* Ag5 N1 O1 P1 Sb1 (space group P1, No. 1): r²SCAN+rVV10 cell volume per atom 16.9 Å³/atom
* Sr3LaWN5 (space group P21/m): r2SCAN ΔEf -1.22 eV atom⁻¹
* B6 Fe6 Hf1 Ru3 Y2 (space group R-3m, No. 166): r2SCAN density 8.41 g/cm3, atomization energy per atom 5.83 eV atom⁻¹, total density of states (TDOS) at EF 0.382 per eV per atom
* cadmium gold sulfide (CdAuS2) (space group P-1, No. 2): r2SCAN density 6.99 g/cm3, formation energy with respect to competing phases 96 meV per atom, atomization energy per atom 2.97 eV atom⁻¹
* barium tin nitride (Ba3Sn3N4) (space group P4/nmm, No. 129): r2SCAN (remark: the magnetic order is undecided) maximum magnetic moment on an individual atom 0.06 μB, magnetization 0.03 T, modulus of the electron spin polarization P(EF) 13 %
* calcium tin sulfide (Ca2SnS4) (space group Fddd, No. 70): r²SCAN+rVV10 cell volume per atom 26.4 Å³/atom
* CdTe (space group P-3m1), (01-12) surface: r²SCAN+rVV10 surface energy σ 0.23 J m-2
* lanthanum zinc rhodium selenide (La2ZnRhSe6) (space group P1, No. 1), spin-restricted: r²SCAN+rVV10 density 6.41 g/cm3, atomization energy per atom 4.61 eV atom⁻¹
* nevskite (BiSe) (space group P-3m1, No. 164): r²SCAN+D4 ΔEf -0.36 eV atom⁻¹ [observed: formation enthalpy = -48.1 kJ/mol (298.15 K, direct synthesis calorimetry)]
* Mn5Hg intermetallic (space group C2/m, No. 12), double counting: fixed, bands: pbesol, kelvin: 600: PBEsol+DMFT at 600 K with a fixed double counting, paramagnetic DMFT spectral gap in the paramagnetic state 0.0 eV, maximum persistent local moment μ_loc (one Cartesian component, paramagnetic DMFT) 3.58 μB, highest DMFT-calculated instantaneous local moment along the quantization axis 3.73 μB
* magnesium manganese bismuth telluride (Mg10MnBi6Te2) (space group P3m1, No. 156): r²SCAN+rVV10 computed bandgap 0.00 eV
* B1 Cr2 In1 S6 (space group P2_1/m, No. 11): r²SCAN+rVV10 net magnetic moment μ 0.60 μ_B/atom
* cesium manganese chloride (Cs3MnCl5) (space group I4/mcm, No. 140), (101) slab: r²SCAN+U surface energy σ 0.17 J m-2
* Ag6 K1 La1 O12 Sc3 Ta1 (space group P312, No. 149): r2SCAN density 5.98 g/cm3, formation energy with respect to competing phases 67 meV per atom, atomization energy per atom 5.37 eV atom⁻¹
* EuNb2V2 intermetallic (space group I4/mmm, No. 139): r2SCAN density 7.74 g/cm3, formation energy with respect to competing phases 362 meV per atom, atomization energy per atom 4.55 eV atom⁻¹, total density of states (TDOS) at EF 1.26 per eV per atom
* As2 In2 Te1 Zn1 (space group Cc, No. 9): HSE06 with spin-orbit coupling computed bandgap 0.71 eV
* strontium lanthanum nickel telluride (SrLa2NiTe5) (space group Pmmm, No. 47): r2SCAN density 4.63 g/cm3, formation energy with respect to competing phases 165 meV per atom, atomization energy per atom 4.23 eV atom⁻¹
* As1 Co1 Cu1 O5 (space group P-1, No. 2): r²SCAN+U+rVV10 cell volume per atom 9.8 Å³/atom
* In3C2F (space group I4/mmm): r2SCAN computed bandgap 0.00 eV
* Zr5Bi2As (space group Pnma), no spin: r²SCAN+rVV10 ΔEf -0.72 eV atom⁻¹
* SrTi3O4 (space group Immm): r²SCAN+U computed bandgap 0.63 eV
* double perovskite Bi2FeCrO6: r²SCAN+U cell volume per atom 12.3 Å³/atom
* C1 Cl1 Mg1 Sc1 (space group P6_3mc, No. 186): r2SCAN K0 85 GPa
* zinc titanium molybdenum nitride (Zn2TiMoN4) (space group Pm, No. 6): r2SCAN density 6.42 g/cm3, formation energy with respect to competing phases 156 meV per atom, atomization energy per atom 4.68 eV atom⁻¹, total density of states (TDOS) at EF 0.11 per eV per atom